Calculated properties

With RPBE//rev-vdW-DF2, we obtain for the reaction PFO* → PO* + F* on Rh(100) (remark: not checked against measurements) an energy of reaction with all species adsorbed separately of -0.08 eV. With r2SCAN, we obtain for a Zn atom (bonded to 4 O; 3.10 Å from the defect) at interstitial H (charge -1; as a hydroxyl; nearest metals Zn at 2.4 Å, Zn at 2.5 Å, Zn at 2.7 Å, Zn at 2.8 Å and Zn at 2.8 Å) in a-InZnO (In:Zn = 1:5) (remark: not checked against measurements; a learned potential made the glass; it may ionize in a larger cell; metals trap two of the electrons, and in HSE06 such forms are almost never as stable as charge +1; without the cell's charged background, about 0.2 eV higher per unit of positive charge; with the core hole its sign may differ) an initial-state chemical shift of the Zn 1s binding energy from its mean in the defect-free film of 0.14 eV and an initial-state Zn 1s core-level binding energy shift relative to the same atom in the defect-free structure of -0.01 eV. Calculations on gaseous Mn(SiH3)(CO)4⁺ (doublet, rearranged, cation of: tetracarbonyl(silyl)manganese) with ωB97X-D3(BJ) yield a Mn–Si interatomic distance of 2.222 angstrom and a shortest Mn–C interatomic distance of 1.872 angstrom. Calculations on gaseous CrMe (name: methylchromium) with binary-encounter-Bethe (BEB) theory on G0W0 levels//ωB97X-D3(BJ) (remark: not checked against measurements) yield an electron-impact ionization rate constant (Maxwellian EEDF, Te = 2 eV) of 7.5e-16 m³/s, an electron-impact ionization rate constant (Maxwellian EEDF, Te = 3 eV) of 4.1e-15 m³/s, an electron-impact ionization rate constant (Maxwellian EEDF, Te = 5 eV) of 1.9e-14 m³/s and an electron-impact ionization rate constant (Maxwellian EEDF, Te = 10 eV) of 7.7e-14 m³/s. With r²SCAN molecular dynamics, we obtain for one impact of a neutral 25 eV Kr atom on (2×1)-reconstructed silicon (100) surface with one bromine atom bonded to each dimer atom (incident at 0° to the surface normal, trajectory 0.93 Å from Br (height 2.1 Å above the top) and 0.70 Å from a top-level Si, 0 K slab, depth zero at the host's highest atom and increasing inward) (remark: one trajectory, not a mean) an Ek(slab) after 69.5 fs of 14.96 eV, an Ek(slab) after 106.9 fs of 10.93 eV, an Ek(slab) after 190.9 fs of 8.42 eV, an Ek(slab) after 307.9 fs of 6.41 eV, an Ek(slab) after 373.9 fs of 7.35 eV and an Ek(slab) after 415.9 fs of 8.55 eV. Calculations on the reaction SiH3N(CH3)2* → N(CH3)2* + SiH3* on Si-terminated C54-TiSi2(111) precovered with 17.6 Ti per nm² (cell cross-section 1.36 nm^2) with harmonic transition-state theory on RPBE//rev-vdW-DF2 (remark: the program warned about an electronic state; may be too fast, as any rise to the separated fragments isn't counted) yield a log10 of the reactive sticking probability at 300 °C of 0.0. Calculations on an In atom (bonded to 6 O; 3.01 Å from the defect) at interstitial H (charge +1; as a hydroxyl; nearest metals Zn at 2.3 Å, Zn at 2.5 Å, Ga at 2.7 Å, Ga at 3.0 Å and In at 3.0 Å) in a-InGaZnO4 cooled at a rate of 270 × 10¹² K/s with LAK on r²SCAN geometries (remark: such values missed their lab check, which had only other elements; a learned potential made the glass) yield a ¹¹⁵In quadrupolar coupling constant C_Q of -193 MHz. With r2SCAN, we obtain for an O atom (bonded to 3 In and 1 Zn; 2.98 Å from the defect) at an O vacancy (charge +2; the missing O was bonded to 2 In and 2 Zn; nearest metals In at 2.1 Å, Zn at 2.4 Å, In at 2.6 Å, Zn at 2.8 Å and Zn at 2.8 Å) in non-crystalline In–Ga–Zn oxide with [In]:[Ga]:[Zn] = 5:1:3 (remark: not checked against measurements; a learned potential made the glass; includes a lasting rearrangement of the glass; without the cell's charged background, about 0.2 eV higher per unit of positive charge; with the core hole its sign may differ) an initial-state chemical shift of the O 1s binding energy from its mean in the defect-free film of 0.18 eV and an initial-state O 1s core-level binding energy shift relative to the same atom in the defect-free structure of -0.12 eV.